{"formula": "ZrTiSi2", "sg": "Pmmn", "xc": "DFT (PBE)", "volume [Å3/atom]": 16.8}
{"formula": "Nb1 Se4 Tl3", "sg": "I-43m", "xc": "revPBE", "remark": "doubtful", "hole eff. mass (directional harmonic avg.) [m0]": 1.112}
{"formula": "Cd1 Mg6 O8 Zn1", "sg": "C2/m", "case": "uniaxial [100] strain of +1.5%", "xc": "vdW-DF", "calculated lowest direct bandgap [eV]": 2.502}
{"formula": "Br4 Pd1 Pt1", "sg": "Pc", "xc": "DFT (PBE)", "remark": "doubtful: it includes the strain energy of another functional's geometry", "E_form [eV atom⁻¹]": -0.35}
{"formula": "PtCu3Al8", "sg": "C222", "case": "-3% biaxial strain in the (100) plane, other dimensions held", "xc": "PET-OMAD-S (machine-learned potential)", "strain energy Es [meV per atom]": 22.73, "average in-plane stress (tensile positive) [GPa]": -8.774}
{"formula": "S1 Se1 V1", "case": "2D sheet, -1% in-plane biaxial strain", "xc": "DFT (PBE)", "lowest zone-center optical phonon frequency (negative if imaginary) [cm-1]": 154.4}
{"formula": "Cd3 S1 Se5 Zn3", "sg": "P3m1", "xc": "RPBE", "volume [Å3/atom]": 26.9}
{"formula": "Ga3 O6 Y1", "sg": "R3", "xc": "GFN1-xTB (tight binding)", "volume [Å3/atom]": 9.9}
{"formula": "Cu1 Nd2 S4", "sg": "I4/mmm", "xc": "SevenNet-0 (machine-learned potential)", "VRH shear modulus G [GPa]": 23.78, "VRH Young's modulus [GPa]": 65.83, "second-order elastic constant C11 [GPa]": 172.3, "second-order elastic constant C12 [GPa]": 53.04, "second-order elastic constant C13 [GPa]": 60.90, "second-order elastic constant C33 [GPa]": 159.0}
{"formula": "Li5NbO5", "sg": "C2/m", "xc": "DFT (r2SCAN)", "remark": "doubtful", "hole eff. mass (directional harmonic avg.) [m0]": 1.827}
{"formula": "Cl1 H2 Lu1", "sg": "P6/mmm", "xc": "PET-OMAD-S (machine-learned potential)", "bulk modulus K [GPa]": 66}
{"formula": "As2 Gd1 Pd1 Pt1", "sg": "P4/nmm", "xc": "PBE+U", "E_form [eV atom⁻¹]": -0.76}
{"formula": "HgMgS2", "sg": "P3m1", "xc": "DFT (PBE)", "hole eff. mass (directional harmonic avg.) [m0]": 0.324, "VRH shear modulus G [GPa]": 17.00, "VRH Young's modulus [GPa]": 46.04, "second-order elastic constant C11 [GPa]": 77.43, "second-order elastic constant C12 [GPa]": 44.70}
{"formula": "NdLa", "sg": "R-3m", "case": "+1.5% biaxial strain in the (0001) plane, other dimensions held", "xc": "DFT (PBE)", "density of states within about 0.2 eV of the Fermi energy [states/eV per atom]": 6.625, "average Fermi velocity [10⁵ m/s]": 0.814, "spin polarization ratio near the Fermi energy [%]": 78.14, "largest local spin magnetic moment μ_spin [μB]": 3.325, "strain energy Es [meV per atom]": 138.5, "average in-plane stress (tensile positive) [GPa]": 1.051}
{"formula": "BiSbTe3", "case": "sheet, +1.5% biaxial strain in its plane", "xc": "HSE06@PBE", "remark": "doubtful", "conduction band minimum below the vacuum level [eV]": 4.25}
{"formula": "Nb1 Ru2 Ti1", "sg": "Fm-3m", "case": "at 15 GPa", "xc": "SevenNet-0 (machine-learned potential)", "lowest zone-center optical phonon frequency (negative if imaginary) [cm-1]": 94.48}
{"formula": "Pt3 Ti1", "sg": "Pm-3m", "case": "fixed TiCo3 cell", "xc": "DFT (PBE)", "remark": "doubtful", "density of states within about 0.2 eV of the Fermi energy [states/eV per atom]": 0.383}
{"formula": "Cl1 I1 In2", "sg": "Amm2", "case": "biaxial ε∥ = +3.6%, (001) plane", "xc": "hybrid DFT (HSE06)", "calculated band gap [eV]": 1.77}
{"formula": "Zr2Ti3N5", "sg": "I4/mmm", "case": "-0.75% biaxial strain in the (001) plane", "xc": "DFT (PBEsol)", "unit-cell parameter a [Å]": 3.068, "c lattice constant [Å]": 21.90, "crystallographic density Dx [g/cc]": 6.380, "average nearest-neighbor distance [Å]": 2.121, "shortest bond length from Zr to its first coordination sphere [Å]": 2.170, "longest Zr bond length in the first coordination shell [Å]": 2.229}
{"formula": "B4 Co1 Fe3", "sg": "Pm", "case": "uniaxial [001] strain of +2%", "xc": "DFT (r2SCAN)", "unit-cell parameter a [Å]": 3.968, "lattice parameter b [Å]": 2.919, "c lattice constant [Å]": 5.549, "crystallographic density Dx [g/cc]": 6.969, "average nearest-neighbor distance [Å]": 1.953, "shortest bond length from Fe to its first coordination sphere [Å]": 2.094}
{"formula": "rocksalt BeTe", "xc": "GFN1-xTB (tight binding)", "E − EZB [meV per atom]": 719.2}
{"formula": "Mo1 O8 Ta1 V1", "sg": "P1", "xc": "PET-OMat-S (machine-learned potential)", "volume [Å3/atom]": 13.8}
{"formula": "TiNbCo2Si2", "sg": "P21/m", "xc": "DFT (PBE)", "density of states within about 0.4 eV of the Fermi energy [states/eV per atom]": 0.684}
{"formula": "C2 Nb1 Ta1", "sg": "P-6m2", "xc": "PET-OMAD-S (machine-learned potential)", "volume [Å3/atom]": 11.2}